According to G0W0 from r2SCAN (with r2SCAN's spin-orbit coupling added), rhombohedral magnesium orthotellurate (Mg3TeO6) (No. 148) has a minimum vertical band gap from one-shot GW with spin-orbit coupling of 6.72 eV and a calculated minimum direct gap minus fundamental gap from G0W0 with spin-orbit coupling of 0.23 eV. At the Boltzmann equation in r2SCAN level, orthorhombic GaY2Te (No. 63) shows a relative coherence contribution to the lattice thermal conductivity at 300 K (BTE, r2SCAN) of 1.95 % and a mean phonon Γ/ω at 300 K (r2SCAN BTE) of 0.73 %.